Simulation summary

Compound  Space group  System  Functional  Remark  E_form [eV atom⁻¹]
MgGeSi  R3m  -  GGA-PBEsol  -  -0.02
C5 Hf1 Nb2 Ta2  R-3m  -  r²SCAN  doubtful: it includes the strain energy of another functional's geometry  -0.82
Co3 Pd1 Ru1 Si10  Imm2  -  DFT-LDA  doubtful: it includes the strain energy of another functional's geometry  -0.49
Ag1 Cu1 Sn2  P-6m2  -  GGA-PBEsol  -  -0.03
IrPd7Ge2Si6  Pm  -  GGA-PBEsol  doubtful: it includes the strain energy of another functional's geometry  -0.60
Fe3 Zn1  Pm-3m  -  PET-OMat-S (machine-learned potential)  -  0.01
CuH4CoO4  P-1  -  r2SCAN+rVV10  doubtful: it includes the strain energy of another functional's geometry  -0.98
Al1 Ga1 S6 Sc2  Cm  -  GGA-PBEsol  -  -1.35
Ge2 Te5 Y2  P-3m1  P-3m1 order with 43% unlike pairs  optB88-vdW  doubtful: it includes the strain energy of another functional's geometry  -0.89
La2GeSiO7  Cm  -  r²SCAN  -  -3.09
Ga1 In1 P1 Sb1  Cm  -  rVV10  -  -0.11
InAu2N  P4/mmm  -  DFT-LDA  -  0.66